Simulation summary

TPSS gives CoAg2Cu (#160) a density of states within about 0.2 eV of the Fermi level of 0.610 states/eV per atom, a mean Fermi velocity of 4.707 10⁵ m/s, a spin polarisation near the Fermi level of -52.05 % and a largest spin moment on one atom of 1.820 μB. DFT-PBE predicts that LaAgPbSb (#129) (+4.5% biaxial strain in the (110) plane, other dimensions held) has a density of states within about 0.2 eV of the Fermi level of 0.644 states/eV per atom, an energy relative to the unstrained cell of 36.89 meV/atom and a mean in-plane stress, positive in tension of 4.242 GPa. DFT-r2SCAN predicts that Ta2Nb2AsP3 (Cm) (remark: doubtful) has a density of states within about 0.2 eV of the Fermi level of 0.118 states/eV per atom. DFT-r2SCAN predicts that Cu2CdHfO4 (#107) has a density of states within about 0.2 eV of the Fermi level of 0.253 states/eV per atom. DFT-PBE predicts that GaVC2 (#156) (+4.5% uniaxial strain along [0001], other dimensions held) (remark: doubtful) has a density of states within about 0.2 eV of the Fermi level of 0.270 states/eV per atom. DFT-PBE gives Zr2SSe3 (#156) (on the lattice of Mo2SSe3) a density of states within about 0.2 eV of the Fermi level of 0.646 states/eV per atom. DFT (LDA) predicts that Hf2ZrTi2N5 (I4/mmm) (+0.75% biaxial strain in the (001) plane) has a density of states within about 0.2 eV of the Fermi level of 0.398 states/eV per atom. DFT (LDA) predicts that Ga2TeS (#166) (-0.5% biaxial strain in the (10-10) plane) has a density of states within about 0.2 eV of the Fermi level of 0.429 states/eV per atom, a mean Fermi velocity of 8.339 10⁵ m/s, an energy relative to the unstrained cell of 0.294 meV/atom and a mean in-plane stress, positive in tension of -0.500 GPa.